Within LAK on r2SCAN geometries, a Zn atom (bonded to 4 O; 3.96 Å from the defect) at an O vacancy holding one H (charge -1; as H on metal; the missing O was bonded to 2 Ga and 1 Zn; nearest metals Ga at 1.4 Å, Zn at 1.8 Å, Ga at 2.2 Å, Ga at 3.1 Å and Ga at 3.2 Å) in amorphous gallium zinc oxide with an atomic Ga:Zn ratio of 2:1 (remark: such values missed their lab check; a learned potential made the glass; metals trap two of the electrons) is found to have a C_Q(⁶⁷Zn) of 14.6 MHz. Within DFT (r2SCAN), cleavage fracture on (100) planes in cubic Ir$_3$Ta (Pm$\bar{3}$m) (L12, cleavage-plane spacing 1.95 Å, Ir+Ta-terminated on one side and Ir-terminated on the other) is found to have a surface broken bond density D$_b$ of 52.7 per nm² and a constrained (uniaxial-strain) modulus M normal to the plane of 585 GPa. Within TASK on r2SCAN geometries, MgZnO$_2$ in space group Pmc2₁ with 3.12% Nb substitution on the Mg sublattice, 6.6×10²⁰ cm⁻³ (periodically doped ordered alloy, neutral impurities, r2SCAN cell parameters from before doping, excluding SOC) (remark: not checked against measurements; one dopant per cell can't show mixed charge states) is found to have a free-electron density normalized to the dopant density (n/N$_{dop}$) of 1. Mo-doped Zn$_2$SnO$_4$ (P$_{4122}$) with 6.25% of the Sn sites substituted (7.7×10²⁰ cm⁻³) (regularly spaced neutral dopants, constrained to the pristine r2SCAN cell, no SO coupling) was studied in TASK on r2SCAN geometries (remark: not checked against measurements), where its mean position of the majority-spin Mo d resonance in the conduction band with respect to the valence band top equals 6.22 eV, its E$_{min}$(Mo d, majority spin, CB) − E$_{VBM}$ equals 6.05 eV, its E$_{top}$ − E$_{VBM}$ of the majority-spin Mo d resonance in the conduction band equals 6.53 eV, its percent occupancy of the majority-spin Mo d resonant level in the conduction band equals 0.0 % and its Mo contribution to the Mo d level in the conduction band, majority-spin channel equals 33 %. Within DD-PBE0 on HSE06 geometries, a tungsten dopant on a gallium site in zinc-blende gallium arsenide (charge +1, spin 1, about Td symmetry, nucleus: As with 4 Ga at 2.45 to 2.46 Å, 4.72 Å from the atom with the most spin, mean of 12 alike) is found to have a ⁷⁵As NQCC of -3.70 MHz and a net spin within the atom's Voronoi cell of 0.005 electrons. The removal of one surface atom as SrF2(g) on reconstructed hydroxylated tetragonal SrTiO$_3$(001) with SrO termination, μ2-OH bridging two Sr plus lattice OH, after adsorption of 6.6 HF/nm² (simulation cell with a 1.21 nm² cross-section parallel to the surface) was studied in RPBE//r2SCAN+rVV10 (remark: not checked against measurements; a rebuilt layer, which a real surface needn't reach; an upper bound), where its energy required for removal at the least strongly held site found, any ligands being taken from the surface equals 2.64 eV. Within r2SCAN-D4//ωB97X-D3(BJ), the product-side complex in the gas-phase protolytic ligand exchange Hf(CH$_3$O)$_3$I + HI → Hf(CH$_3$O)$_2$I$_2$ + CH$_3$OH (in the singlet electronic state) (remark: not checked against measurements) is found to have an enthalpy change from the free reactants at 298 K of -80.8 kJ/mol. Within PBEsol on r2SCAN+rVV10 geometries, a ferroelectric Pca2_1 HfO$_2$(001) film sandwiched between Ti-terminated TiN(111) electrodes under short-circuit conditions (8 cation planes thick, rock-salt TiN strained to fit the film, abrupt single-domain model, polarization counted from cubic fluorite, with 1/2 F added for each outermost cation at its top interface, polarized away from the top interface) (remark: not checked against measurements; includes any change in the interface's reconstruction) is found to have an energy change from the stoichiometric interface (relative to F2 at 0 K, uncorrected) of -4.36 eV per F added. Within optB86b-vdW on r2SCAN geometries, vacancy-mediated migration of potassium in orthorhombic titanium monosilicide (TiSi) (Pnma) (Si-site substitution plus Si vacancy, b < c < a cell convention) (remark: not checked against measurements; an upper bound; activation energies built on it missed their lab check) is found to have an energy barrier for migration parallel to [010] of 2.34 eV, an upper-bound migration barrier for diffusion in the (100) plane of 4.23 eV, an upper bound on the migration barrier for three-dimensional diffusion of 4.35 eV and a peak energy of the highest impurity–vacancy exchange step, measured from the most strongly bound impurity–vacancy pair of 2.34 eV. Within DFT (PBEsol), the band of the antisymmetric N-C stretch of CH3 bonded to N (mixed with the rock of CH3 bonded to N; the lower in wavenumber of 2 such; 3 modes per cell) at the reacting site after the step Hf(NMe2)4 → Hf(NMe2)3* + NMe2* on bare (10$\bar{1}$0) facet of GaN (cell covering 1.0 square nanometres) (remark: not checked against measurements; the product may have lower forms; rough, from few k-points) is found to have an IR band intensity per simulation cell (sum over both field directions parallel to the surface) of 24 km/mol. the Ag-decorated bcc Mo Σ11(332)[1$\bar{1}$0] symmetric tilt GB (Mo-site substitution, solute areal density 4.3 nm⁻²) was studied in PBEsol + Landauer transport (remark: the same calculation in r2SCAN missed its lab check on pure metals' clean boundaries; may not be converged), where its Δγ$_{GB}$ (specific resistance change from the clean GB) equals 0.255 fΩ m², its resistance–area product (RA) equals 1.14 fΩ m², its mean electron reflection probability equals 58.7 % and its area-normalized Landauer conductance equals 0.5148 ×10¹⁵ S/m². An O atom (bonded to 3 In at 2.06 to 2.10 Å) in a-InGaZnO (In:Ga:Zn = 4:1:1) (defect-free, melt-quenched sample 6) was studied in DFT (r2SCAN) (remark: such values missed their lab check; a learned potential made the glass), where its ¹⁷O NMR quadrupolar coupling parameter C_Q equals 4.90 MHz and its η$_Q$ equals 0.27. the gas-phase oxidative addition of H$_2$S to Ru(CO)$_4$ to form RuH(SH)(CO)$_4$ was studied in CCSD(T)//ωB97X-D3(BJ) (remark: the same calculation in ωB97M-V missed its lab check on activation energies; its basis overbinds saddles with such heavy atoms, so the barrier is probably too low), where its 298 K activation enthalpy for the singlet channel measured from the separated-reactant asymptote equals -31.4 kJ/mol. Within r2SCAN with HSE06 band edges + a polaron self-interaction correction, Gd on Hf's site in HfZrO4 (P21) (an ordered alloy, in the growth that favours it most, with chemical potentials relative to the elements of -7.92 eV for Gd and -9.21 eV for Hf) (remark: the guest's 4f shell is frozen; not checked against measurements) is found to have a formation energy in the 0 charge state with the Fermi level at the valence band maximum of 1.89 eV. initially bare bixbyite Y2O3(111), after replacing 4.6 O per nm² by S (1.94 nm² cell) was studied in r2SCAN+rVV10 (remark: a rebuilt layer, which a real surface needn't reach), where its E$_{VBM}$ − E$_{vac}$ for the upper half of the slab equals -6.66 eV and its E$_{LUMO}$ − E$_{vac}$ for the upper half of the slab equals -3.46 eV. The band of the Hf-Cl stretch of Cl bonded to Hf (the lower in wavenumber of 2 such; one mode per cell) at the reacting site after the step N-H* + HfCl4 → N-HfCl3* + HCl on β-phase Si$_3$N$_4$ (10$\bar{1}$0) surface with areal densities of 4.5 NH$_2$/nm² and 4.5 NH/nm² (cell covering 1.3 square nanometres) was studied in DFT (PBEsol) (remark: the product may have lower forms), where its d$_{avg}$ of the bonds involved in the stretching mode equals 2.433 angstrom. Within transition-state theory on ωB97M-V//r2SCAN+rVV10, the ligand transfer F* + BCl3 → Cl* + BFCl2, which hands Cl to a top Al atom (originally bonded to 5 F) on amorphous-phase AlF$_3$ (simulation cell with a 1.39 nm² cross-section parallel to the surface) (remark: r2SCAN+rVV10 missed its lab check on barriers; one site of one small amorphous model; the barrier may be largely the molecule's release from another site) is found to have a log10 of the reaction rate per free site (s⁻¹) from the gas at 1 Torr and 150 °C of 2.3, a log10 of the reaction rate per free site (s⁻¹) from the gas at 1 Torr and 250 °C of 2.0, a log10 of the reaction rate per free site (s⁻¹) from the gas at 1 Torr and 350 °C of 1.9, a log10 of the rate constant (s⁻¹) from the adsorbed state at 150 °C of 5.7, a log10 of the rate constant (s⁻¹) from the adsorbed state at 250 °C of 6.9 and a log10 of the rate constant (s⁻¹) from the adsorbed state at 350 °C of 7.7. the reaction AlCpCl* → AlCl* + (Cp)* on Al/Cu-terminated θ-CuAl2(101) was studied in r2SCAN+rVV10//rev-vdW-DF2 (remark: this method puts whole depositions too far uphill), where its reaction energy with each species adsorbed separately equals -0.04 eV. Within DFT (r2SCAN), the boron–boron complex ($\mathrm{B_{Be}}$–$\mathrm{B_{Be}}$) in wurtzite beryllium oxide (P6$_3$mc) (charge 0, C1 symmetry, atom: the defect's B with the shorter distance to its nearest O, with 3 O and 1 B as neighbours) is found to have a highest single-atom vibrational wavenumber with all other atoms frozen of 1000 cm^-1, a middle principal Einstein frequency of the atom with the rest of the lattice held fixed of 763 cm^-1 and a lowest vibrational wavenumber from the single-atom partial Hessian (all other atoms frozen) of 676 cm^-1. Within hybrid DFT (HSE06), an iridium dopant on a titanium site in rutile titanium dioxide (P4$_2$/mnm) (total magnetization (μB): 3 for q = +2, 2 for q = +1) (remark: depends on the cell's size; the host also self-traps holes; such barriers missed their lab check, and real ones can be far lower) is found to have a classical h⁺ capture barrier (CCD curve crossing, q$_{initial}$ = +1) of 0.01 eV and a Marcus-theory energy barrier to hole capture, initial charge +1 of 0.01 eV. An O atom (bonded to 3 Zn; 2.74 Å from the defect) at an O vacancy with two H 4.3 Å away (charge 0; as two H on metals; the missing O was bonded to 4 In; the metals nearest to the vacant site are In at 2.2 Å, In at 2.7 Å, In at 2.7 Å, In at 2.9 Å and Zn at 3.0 Å) in amorphous In-Zn oxide (In:Zn = 1:2) was studied in DFT (r2SCAN) (remark: not checked against measurements; a learned potential made the glass; includes a lasting rearrangement of the glass; with the core hole its sign may differ), where its initial-state O 1s core-level binding energy shift relative to the O average in the defect-free film equals -0.90 eV and its change in the atom's initial-state O 1s binding energy on introducing the defect equals -0.31 eV. One impact of a neutral 50 eV Ar atom on Si(111) fully capped with H on top Si sites, 5.2 nm⁻² of which have been exchanged for F (incident at 0° to the surface normal, trajectory 1.28 Å from F (height 1.6 Å above the top) and 1.25 Å from Si (depth 0.1 Å below the top), 0 K slab, snapshot at peak projectile force) was studied in PBEsol on r2SCAN geometries (remark: not checked against measurements; one trajectory, not a mean), where its E$_{pot}$ − E$_{pot}$(slab at rest, projectile at ∞) equals 23.06 eV. Within r2SCAN+rVV10, wurtzite AlN co-doped with Zn (25% of cation sites) and Ge (25% of cation sites) (stress-free, one Al$_{24}$Zn$_{12}$Ge$_{12}$N$_{48}$ SQS, homogeneous ferroelectric reversal along the path through the layered-hexagonal nonpolar reference) (remark: not checked against measurements) is found to have a polarization reversal barrier of 377.1 meV per formula unit, a reaction energy of polarization switching, E$_{final}$ − E$_{initial}$, without dopant rearrangement of 7.1 meV per formula unit and a ½ΔP on switching, c-axis component of 136.1 μC/cm2. Within r2SCAN on HSE06 geometries, the lanthanum–scandium complex ($\mathrm{La_{Zr}}$–$\mathrm{Sc_{Zr}}$) in monoclinic zirconia (P2$_1$/c) (charge -1, spin 1/2, about C1 symmetry, nucleus: La with 7 O at 2.25 to 2.48 Å, part of the defect, 2.37 Å from the atom with the most spin) (remark: this charge is never the stable one; the isotropic part lacks core polarization) is found to have an A$_{iso}$(¹³⁹La) of 147 MHz and a b(¹³⁹La) (A∥ = a$_{iso}$ + 2b) of 37.3 MHz. the F-43m AlAs host with tellurium incorporated at 1.56% of the arsenic lattice positions (3.4×10²⁰ cm⁻³) (regularly spaced neutral dopants, constrained to the pristine r2SCAN cell, no SO coupling) was studied in HSE06 on r2SCAN geometries (remark: this method missed its lab check), where its optical effective mass m*$_{opt}$ from rigidly filling the undoped host's conduction band with as many electrons equals 0.366 m_e and its unscreened intraband plasma energy ħω_p of the dopant-free host with the Fermi level rigidly shifted to the same electron density equals 1.13 eV. Cu randomly substituted for W in cubic tungsten (W) (Im$\bar{3}$m) (concentration of 12.0 per 100 host sites) was studied in DFT (PBEsol), where its density of states at the Fermi level equals 0.53 states/(eV atom). Within hybrid DFT (HSE06), the magnesium–fluorine complex ($\mathrm{Mg_{Zn}}$–$\mathrm{F_{i}}$) in monoclinic IGZO (InGaZnO$_4$) (P2/m) (ordered cation arrangement, net magnetization 2 μB (q = +1), 1 μB (q = 0), local-minimum rather than ground-state structure for q = 0) (remark: the same atoms are lower as another defect; the spin is unsure; the carrier changes its orbital on the way; from an extrapolated curve; such barriers missed their lab check, and real ones can be far lower) is found to have a classical electron capture barrier at charge +1 from the configuration coordinate diagram of 0.19 eV, an electron capture barrier from Marcus theory (initial charge state +1) of 0.29 eV, a classical h⁺ capture barrier (CCD curve crossing, q$_{initial}$ = 0) of 0.13 eV and a Marcus-theory energy barrier to hole capture, initial charge 0 of 0.14 eV. An O atom (of a hydroxyl; neighbours Zn at 2.03 Å (which has 4 O), In at 2.22 Å (6 O), In at 2.41 Å (5 O); H at 0.980 Å; 0.98 Å from the defect) at interstitial H (charge +1; as a hydroxyl; nearest metals In at 2.4 Å, Zn at 2.4 Å, In at 2.7 Å, Zn at 2.7 Å and In at 2.7 Å) in amorphous indium zinc oxide with an atomic In:Zn ratio of 1:1 (1 eV broadening, energies calibrated against the measured ZnO peak) was studied in r2SCAN with a full core hole (remark: not checked against measurements; a learned potential made the glass), where its oxygen K-edge photoabsorption cross section at peak 1 of 2 equals 1.16 Mb and its maximum cross-section σ$_{max}$ of O K-edge absorption peak 2 of 2 equals 0.89 Mb. An In atom (bonded to 5 O; 3.04 Å from the defect) at interstitial H (charge -1; as a hydroxyl; nearest metals Zn at 2.3 Å, Zn at 2.4 Å, Zn at 2.7 Å, In at 2.7 Å and In at 3.0 Å) in amorphous indium zinc oxide with an atomic In:Zn ratio of 2:1 was studied in HSE06 on r2SCAN geometries (remark: such values missed their lab check, which had only other elements; a learned potential made the glass; it may ionize in a larger cell; metals trap two of the electrons, and in HSE06 such forms are almost never as stable as charge +1), where its ¹¹⁵In C_Q equals -208 MHz. A phosphorus dopant on an oxygen site in zircon-type ZrSiO$_4$ (best-case growth conditions for incorporation, μ_P = 0 eV and μ_O = -4.11 eV with the elemental standard states as zero) was studied in r2SCAN with HSE06 band edges (remark: an unsure finite-size correction; not checked against measurements), where its formation energy in the +7 charge state with the Fermi level at the valence band maximum equals -12.51 eV, its formation energy in the +5 charge state with the Fermi level at the valence band maximum equals -9.39 eV, its formation energy in the +4 charge state with the Fermi level at the valence band maximum equals -6.07 eV and its formation energy in the +3 charge state with the Fermi level at the valence band maximum equals -4.28 eV. SiH$_3$ on the Si-terminated IrSi(011) surface (axes b < a < c) with a precoverage of 5.7 F per nm² (1.57 nm² of surface per periodic cell) was studied in rev-vdW-DF2 (remark: the surface itself rearranges; the layer rearranges into a lower form than its reference; an adsorbed state may be short-lived), where its net Bader charge of the adsorbate equals 0.68 e, its adsorption-induced work function change equals -0.23 eV and its highest adsorbate normal-mode frequency (harmonic approximation) equals 2199 cm^-1. An O atom (neighbours Ga at 1.80 Å (which has 4 O), Ga at 1.82 Å (4 O), Zn at 1.97 Å (5 O)) in amorphous Ga-Zn oxide (Ga:Zn = 5:1) (defect-free, quenched sample 7, 1 eV broadening, energy scale calibrated to ZnO's measured peak) was studied in r2SCAN with a full core hole (remark: not checked against measurements; a learned potential made the glass), where its oxygen K-edge photoabsorption cross section at peak 1 of 3 equals 0.92 Mb, its maximum cross-section σ$_{max}$ of O K-edge absorption peak 2 of 3 equals 0.95 Mb and its O K-edge XANES intensity at the top of peak 3 of 3 (as a cross section) equals 0.51 Mb.